[DFT (r2SCAN)] Σ = 7 (123) iridium grain boundary with one chlorine solute atom on its most confined substitutional site: grain boundary segregation energy per defect = -1.79 eV, grain boundary energy per unit area = 0.486 J/m2, excess volume = 0.978 angstrom, area-specific resistance = 0.7523 fΩ m²
[the mean of r²SCAN and BEEF-vdW] oxygen on V(110) at -4.9% strain: adsorption energy of oxygen at a coverage of 1/4 ML = -4.92 eV, energy of adsorption of additional oxygen from 1/4 up to 1/2 monolayer coverage = -4.01 eV, differential O adsorption energy from 1/2 to 1 ML = -2.87 eV, energy of interchanging the first and second layers of the O-covered surface = 0.00 eV/atom
[PET-MAD (a learned potential)] oxygen on a monolayer of Re on Ir on Pd(111) at -4.9% strain: adsorption energy of oxygen at a coverage of 1/4 ML = -3.74 eV, energy of adsorption of additional oxygen from 1/4 up to 1/2 monolayer coverage = -3.82 eV, differential O adsorption energy from 1/2 to 1 ML = -3.48 eV, perpendicular O–substrate stretch at θ = 1/4 ML = 555 cm^-1
[PET-MAD (a learned potential, unrelaxed)] substitutional S on Si site 2 (1 Ti and 4 Si neighbors) in layer 2 of the a-Ti₀.₅₀Si₀.₅₀/Si interface (sample 26): ΔE_seg (bulk reference) = -0.577 eV
[LDA (SIESTA, unrelaxed, minimal basis)] Σ5(310) CSL boundary in Cu decorated with S at interstice no. 1: area-specific resistance = 0.7732 fΩ m²
[OrbMol (a learned potential, on PBE0 structures)] CF₃COF-loss channel of H₃Si–OCF₂CF₃: activation barrier = 1.423 eV, reaction energy = -0.004 eV
[r²SCAN (VASP, relaxed)] Se in a void of the film (site 1, with 2 Ti and 5 Si as neighbours) at a contact of amorphous Ti0.50Si0.50 on Si, wide sample 2: ΔE_seg (bulk reference) = -2.14 eV, change in n-type Schottky barrier height = 0.0638 eV, ΔV (doped − undoped) = 4.03 Å³
[PET-MAD (a learned potential, grain ang: 20, relaxed ang: 16)] Σ3 (112) twin boundary in copper: grain boundary energy per unit area = 0.647 J/m2, excess volume = 0.0812 angstrom
[a tunnelling model on HSE06 (VASP, unrelaxed)] a-Ti₀.₆₂(Si,Ge)0.38/Si₀.₅Ge₀.₅ contact sample #3 with Si-site Sn (plane 1, site #1, neighbors 3 × Ti, 2 × Ge, 1 × Si): log₁₀ of contact resistivity ρ_c in Ω-cm² = -8.63
[r²SCAN (VASP, free layers: 2, k points: 12, layers: 4)] O on Al(111) under -4.8% strain: adsorption energy of oxygen at a coverage of 1/4 ML = -4.51 eV, energy of adsorption of additional oxygen from 1/4 up to 1/2 monolayer coverage = -4.51 eV, differential O adsorption energy from 1/2 to 1 ML = -4.80 eV, work-function change Δφ at 1/4 monolayer = 0.02 eV, perpendicular O–substrate stretch at θ = 1/4 ML = 433 cm^-1
[r²SCAN (VASP, relaxed)] B for Si in plane 3 (site 1, with 2 Ge and 2 Si as neighbours) at a contact of amorphous Ti0.50(Si,Ge)0.50 on Si0.5Ge0.5, sample 1: ΔE_seg (bulk reference) = -0.333 eV, change in n-type Schottky barrier height = 0.586 eV, ΔV (doped − undoped) = -10.6 Å³
[PET-MAD (a learned potential)] a Σ5(210) grain boundary in Rh with S in hole 1 and Si for its roomy atom: grain boundary segregation energy per defect = -0.815 eV, excess volume = 1.70 angstrom
[PET-MAD (a learned potential)] a Σ9(114) grain boundary in Ir with its tight atom taken out: grain boundary segregation energy per defect = 0.000695 eV, grain boundary energy per unit area = 2.31 J/m2, excess volume = 0.543 angstrom
[PET-MAD (a learned potential)] oxygen adlayer on a Ru(0001) slab at +9% strain with the second metal layer replaced by Pd: adsorption energy of oxygen at a coverage of 1/4 ML = -4.97 eV, energy of adsorption of additional oxygen from 1/4 up to 1/2 monolayer coverage = -3.88 eV, differential O adsorption energy from 1/2 to 1 ML = -3.19 eV, perpendicular O–substrate stretch at θ = 1/4 ML = 342 cm^-1
[r²SCAN (VASP, relaxed)] Ga-for-Ge substitution at plane 5, site 5 (3 Ge + 1 Si coordination) in wide sample 3 of the a-Ti₀.₅₀(Si,Ge)0.50-on-Si₀.₅Ge₀.₅ contact: ΔE_seg (bulk reference) = -0.236 eV, change in n-type Schottky barrier height = 0.341 eV, ΔV (doped − undoped) = -0.792 Å³
[r²SCAN (VASP, relaxed)] S for Ge in plane 3 (site 3, with 3 Ge and 1 Si as neighbours) at a contact of amorphous Ti0.33(Si,Ge)0.67 on Si0.5Ge0.5, sample 4: ΔE_seg (bulk reference) = -0.81 eV, change in n-type Schottky barrier height = -0.220 eV, ΔV (doped − undoped) = 1.67 Å³